Computed values

PET-MAD-S 1.6 (machine-learned potential) gives the (001) surface plane of HfTi2V2N5 [#71] (22.4 Å thick film) an E_surf of 3.00 J/m^2. PBEsol gives the (100) surface plane of ZrFePdSi2 [#119] (7.7 Å thick film) (remark: doubtful: it includes the strain energy of another functional's geometry) an E_surf of 2.39 J/m^2. PBEsol predicts that the (11-20) surface of AgTaO3 [R-3c] (5.5 Å film) has an E_surf of 0.77 J/m^2. MACE-MPA-0 (machine-learned potential) predicts that the (110) surface plane of Cu3Zn [#47] (6.3 Å thick film) has an E_surf of 1.04 J/m^2. PBE predicts that the (11-20) surface of CdHfO3 [R3c] (8.3 Å film) (remark: doubtful: it includes the strain energy of another functional's geometry) has an E_surf of 1.15 J/m^2. PET-OMat-S (machine-learned potential) predicts that the (11-20) surface plane of CdZnSSe [#160] (4.0 Å thick film) has an E_surf of 0.18 J/m^2. PBE predicts that the (110) surface plane of TiMg [#221] (14.1 Å thick film) (remark: doubtful: it includes the strain energy of another functional's geometry) has an E_surf of 1.19 J/m^2. LDA gives the (001) surface plane of NaCl-type GdSb (12.2 Å thick film) an E_surf of 0.71 J/m^2.